HSE06 ΔSCF gives a Y atom (bonded to 6 O at 2.17 to 2.40 Å; 5.4 Å into the amorphous Y2O3 from the interface) in a stack of amorphous Y2O3 on amorphous SiO2 (remark: atoms' shifts narrowly missed their lab check; one small model of the interface) an Y 3d BE shift (reference: mean peak position inside the amorphous Y2O3 film) of -0.38 eV.

r²SCAN ΔSCF gives Zn on Y's site in cubic Y2O3 [Ia-3] (charge -1, on the Y site with 6 O at 2.28 Å, atom: Y with 6 O at 2.23 to 2.34 Å, 3.4 Å from the defect) (remark: such values missed their lab check, which had only other elements) a ΔE_B(Y 3d) relative to the same site in the perfect lattice of -0.37 eV, an Y 3d core-level binding energy shift relative to the average over Y sites in the perfect crystal of -0.39 eV, an Y 3d initial-state CLS vs. the equivalent site in defect-free bulk of -0.35 eV and a final-state contribution to the Y 3d core-level shift relative to the same site in the perfect crystal of -0.02 eV.